When the (11-20) surface of trigonal GaBP2 in P3m1 (7.1 Å thick film) is calculated with HSE06@PBE, the computed E_gap is 1.7 eV.